* CuSbSe in Pmn2<sub>1</sub>, #31: r2SCAN, harmonic minimum optical phonon frequency at q = 0 (r2SCAN, imaginary given as negative) 61 cm⁻¹, ω<sub>max</sub>(Γ) (r2SCAN, no LO-TO splitting) 197 cm⁻¹, r2SCAN frequency of the softest cell-doubling mode (imaginary shown as negative) 39 cm⁻¹, r2SCAN most negative phonon frequency (0 if no imaginary modes) 0 cm⁻¹, maximum phonon frequency (r2SCAN) 197 cm⁻¹, average phonon frequency (r2SCAN) 122 cm⁻¹
* LiCa<sub>3</sub>Si<sub>2</sub>N<sub>5</sub> in C2/c, #15: r2SCAN, harmonic minimum optical phonon frequency at q = 0 (r2SCAN, imaginary given as negative) 8 cm⁻¹, ω<sub>max</sub>(Γ) (r2SCAN, no LO-TO splitting) 989 cm⁻¹, r2SCAN frequency of the softest cell-doubling mode (imaginary shown as negative) -25 cm⁻¹, r2SCAN most negative phonon frequency (0 if no imaginary modes) -25 cm⁻¹, maximum phonon frequency (r2SCAN) 1003 cm⁻¹
* Ag<sub>2</sub>HfTe<sub>3</sub> in C2/m, #12: r2SCAN, harmonic minimum optical phonon frequency at q = 0 (r2SCAN, imaginary given as negative) 26 cm⁻¹, ω<sub>max</sub>(Γ) (r2SCAN, no LO-TO splitting) 182 cm⁻¹, r2SCAN frequency of the softest cell-doubling mode (imaginary shown as negative) 14 cm⁻¹, r2SCAN most negative phonon frequency (0 if no imaginary modes) 0 cm⁻¹, maximum phonon frequency (r2SCAN) 188 cm⁻¹, average phonon frequency (r2SCAN) 102 cm⁻¹
* TiV<sub>2</sub>C<sub>2</sub> in R-3m, #166, element: C: r2SCAN, harmonic minimum optical phonon frequency at q = 0 (r2SCAN, imaginary given as negative) 158 cm⁻¹, ω<sub>max</sub>(Γ) (r2SCAN, no LO-TO splitting) 673 cm⁻¹, r2SCAN frequency of the softest cell-doubling mode (imaginary shown as negative) 78 cm⁻¹, r2SCAN most negative phonon frequency (0 if no imaginary modes) 0 cm⁻¹, maximum phonon frequency (r2SCAN) 727 cm⁻¹, average phonon frequency (r2SCAN) 428 cm⁻¹